bromapatite (Ca5(PO4)3Br)
functional: r²SCAN
average vibrational frequency of the calcium atoms: 205 cm⁻¹
average vibrational frequency of the phosphorus atoms: 642 cm⁻¹
average vibrational frequency of the oxygen atoms: 491 cm⁻¹
average vibrational frequency of the bromine atoms: 117 cm⁻¹

zincblende aluminum arsenide in F-43m
functional: r²SCAN
average vibrational frequency of the aluminum atoms: 303 cm⁻¹
average vibrational frequency of the arsenic atoms: 177 cm⁻¹

CsNH2SO3 in P21/c
functional: r²SCAN
average vibrational frequency of the cesium atoms: 58 cm⁻¹
average vibrational frequency of the nitrogen atoms: 605 cm⁻¹
average vibrational frequency of the hydrogen atoms: 1730 cm⁻¹
average vibrational frequency of the sulfur atoms: 654 cm⁻¹
average vibrational frequency of the oxygen atoms: 478 cm⁻¹

AgSc(SO4)2 in C2/m
functional: r²SCAN
average vibrational frequency of the silver atoms: 66 cm⁻¹
average vibrational frequency of the scandium atoms: 279 cm⁻¹
average vibrational frequency of the sulfur atoms: 684 cm⁻¹
average vibrational frequency of the oxygen atoms: 503 cm⁻¹

tetragonal Zr3Te in I-4
functional: r²SCAN
average vibrational frequency of the zirconium atoms: 146 cm⁻¹
average vibrational frequency of the tellurium atoms: 138 cm⁻¹

Ag4TeO5 in I4/m
functional: r²SCAN
average vibrational frequency of the silver atoms: 91 cm⁻¹
average vibrational frequency of the tellurium atoms: 237 cm⁻¹
average vibrational frequency of the oxygen atoms: 390 cm⁻¹

tetragonal YAgTe2 in P-42_1m
functional: r²SCAN+rVV10
average vibrational frequency of the silver atoms: 67 cm⁻¹
average vibrational frequency of the yttrium atoms: 128 cm⁻¹
average vibrational frequency of the tellurium atoms: 103 cm⁻¹

rhombohedral Sr3ErRhO6 in R-3c
functional: r²SCAN
average vibrational frequency of the strontium atoms: 145 cm⁻¹
average vibrational frequency of the erbium atoms: 153 cm⁻¹
average vibrational frequency of the rhodium atoms: 253 cm⁻¹
average vibrational frequency of the oxygen atoms: 393 cm⁻¹

AgMg2AlTe4 in I-42m
functional: r²SCAN+rVV10
average vibrational frequency of the silver atoms: 74 cm⁻¹
average vibrational frequency of the magnesium atoms: 230 cm⁻¹
average vibrational frequency of the aluminum atoms: 282 cm⁻¹
average vibrational frequency of the tellurium atoms: 101 cm⁻¹

Sr3SnN in Pm-3m
functional: r²SCAN+rVV10
average vibrational frequency of the strontium atoms: 106 cm⁻¹
average vibrational frequency of the tin atoms: 74 cm⁻¹
average vibrational frequency of the nitrogen atoms: 296 cm⁻¹

Sr2Ag(BO3)2 in C2/m
functional: r²SCAN
average phonon frequency: 443 cm⁻¹
Debye temperature θD from the average phonon frequency: 851 K
largest gap in the phonon spectrum: 207 cm⁻¹
E_ZPE: 82.5 meV atom⁻¹
cv at 298 K: 0.479 J g⁻¹ K⁻¹

Fe7Ir in Im-3m
functional: r²SCAN
average vibrational frequency of the iron atoms: 219 cm⁻¹
average vibrational frequency of the iridium atoms: 147 cm⁻¹

trigonal CaAlSiH in P3m1
functional: r²SCAN
average vibrational frequency of the calcium atoms: 148 cm⁻¹
average vibrational frequency of the aluminum atoms: 291 cm⁻¹
average vibrational frequency of the silicon atoms: 269 cm⁻¹
average vibrational frequency of the hydrogen atoms: 960 cm⁻¹

orthorhombic Ca2TiO4 in Fddd
functional: r²SCAN
average vibrational frequency of the calcium atoms: 216 cm⁻¹
average vibrational frequency of the titanium atoms: 384 cm⁻¹
average vibrational frequency of the oxygen atoms: 404 cm⁻¹

Rb2CaH4 in I4/mmm
functional: r²SCAN
average vibrational frequency of the rubidium atoms: 66 cm⁻¹
average vibrational frequency of the calcium atoms: 174 cm⁻¹
average vibrational frequency of the hydrogen atoms: 680 cm⁻¹

monoclinic Ba5CrN5 in C2/m
functional: r²SCAN+rVV10
average vibrational frequency of the barium atoms: 97 cm⁻¹
average vibrational frequency of the chromium atoms: 414 cm⁻¹
average vibrational frequency of the nitrogen atoms: 401 cm⁻¹

YbB2O4 in Pbcn
functional: r²SCAN
average phonon frequency: 562 cm⁻¹
Debye temperature θD from the average phonon frequency: 1078 K
largest gap in the phonon spectrum: 92 cm⁻¹
E_ZPE: 104.5 meV atom⁻¹
cv at 298 K: 0.411 J g⁻¹ K⁻¹

Co2AlO4 in Imma
functional: r²SCAN+U
average vibrational frequency of the cobalt atoms: 289 cm⁻¹
average vibrational frequency of the aluminum atoms: 427 cm⁻¹
average vibrational frequency of the oxygen atoms: 524 cm⁻¹

Ba3SrIrO6 in R-3c
functional: r²SCAN
average phonon frequency: 249 cm⁻¹
Debye temperature θD from the average phonon frequency: 478 K
largest gap in the phonon spectrum: 13 cm⁻¹
E_ZPE: 46.4 meV atom⁻¹
cv at 298 K: 0.301 J g⁻¹ K⁻¹

monoclinic BaCo2Si2O7 in C2/c
functional: r²SCAN+U
average vibrational frequency of the barium atoms: 92 cm⁻¹
average vibrational frequency of the cobalt atoms: 205 cm⁻¹
average vibrational frequency of the silicon atoms: 583 cm⁻¹
average vibrational frequency of the oxygen atoms: 480 cm⁻¹

orthorhombic NaLiBeF4 in Pnma
functional: r²SCAN
average vibrational frequency of the sodium atoms: 210 cm⁻¹
average vibrational frequency of the lithium atoms: 338 cm⁻¹
average vibrational frequency of the beryllium atoms: 725 cm⁻¹
average vibrational frequency of the fluorine atoms: 304 cm⁻¹

trigonal Ba2Zn2O2TeSe in P3m1
functional: r²SCAN
average vibrational frequency of the barium atoms: 98 cm⁻¹
average vibrational frequency of the zinc atoms: 145 cm⁻¹
average vibrational frequency of the oxygen atoms: 353 cm⁻¹
average vibrational frequency of the tellurium atoms: 105 cm⁻¹
average vibrational frequency of the selenium atoms: 125 cm⁻¹

SnGe3O8 in Immm
functional: r²SCAN
average vibrational frequency of the tin atoms: 231 cm⁻¹
average vibrational frequency of the germanium atoms: 274 cm⁻¹
average vibrational frequency of the oxygen atoms: 514 cm⁻¹

orthorhombic SrAgScSe2S in Cmcm
functional: r²SCAN
average vibrational frequency of the silver atoms: 95 cm⁻¹
average vibrational frequency of the strontium atoms: 97 cm⁻¹
average vibrational frequency of the scandium atoms: 162 cm⁻¹
average vibrational frequency of the selenium atoms: 130 cm⁻¹
average vibrational frequency of the sulfur atoms: 226 cm⁻¹